{"compound": "Pd5Ag2Te", "space_group": "I4mm, no. 107", "method": "HSE03+SOC", "calculated band gap [eV]": 0.0}
{"compound": "MoOBr2 (molybdenum(IV) oxybromide)", "space_group": "C2/m, no. 12", "method": "r2SCAN+rVV10", "calculated band gap [eV]": 0.0}
{"compound": "CsK2AsO4", "space_group": "I-42m, no. 121", "system": "ε = +1% along [110], all other strain components zero", "method": "HSE06", "calculated band gap [eV]": 5.2}
{"compound": "C3H9ISn", "space_group": "P2_1/m, no. 11", "system": "P = 1.5 GPa", "method": "DD-r2SCANH", "calculated band gap [eV]": 6.0}
{"compound": "CuN3", "space_group": "I41/amd", "system": "at 8 GPa", "method": "DSH", "calculated band gap [eV]": 2.4, "expt.": "CuN3 (I41/a) at ambient pressure: band gap 4.17 eV"}
{"compound": "zinc-blende SiGe", "method": "LDA", "calculated band gap [eV]": 0.5, "expt.": "Si0.5Ge0.5 (alloy, amorphous): optical gap 1.43 eV (film, hydrogenated a-Si,Ge:H, about 50 at.% Ge, magnetron sputtered, Tauc plot)"}
{"compound": "C10H7Sb3", "space_group": "P-1, no. 2", "system": "P = 1.5 GPa", "method": "HSE06+D3(BJ)", "calculated band gap [eV]": 0.6}
{"compound": "Y2C3N6", "space_group": "C2/m", "system": "-2.4% biaxial strain in the (001) plane", "method": "DD-r2SCANH", "calculated band gap [eV]": 4.1}